We ran ωB97X-D3(BJ) on gaseous RhCp(CO)(SMe2)⁻ (doublet, anion of: carbonyl(cyclopentadienyl)(dimethyl sulfide)rhodium) and found that its Hirshfeld ρs(CO ligand) is 0.05 and its Hirshfeld spin population on the dimethyl sulfide ligand is 0.10.